Calculated properties

Crystal	Case	Functional	Remark	N solution energy E$_{sol}$ (NH$_{3}$ as source, H$_{2}$O as by-product) [eV per N]	Change in E$_{vac}$(dopant side) − E$_{vac}$(far side) due to doping [eV]
antipolar Pbca Hf$_{0.5}$Zr$_{0.5}$O$_{2}$ (001) slab in vacuum (6 cation layers)	indexed on a 10.0 × 5.2 × 5.1 Å cell, Hf and Zr in alternate planes, bare, doped with 2 N for O and 1 O vacancy per 53 Å² cell, dopants in the second cation layer	r2SCAN+rVV10	not checked against measurements; includes a lasting rearrangement of the host; includes a move of the O vacancy to the surface	2.793	0.58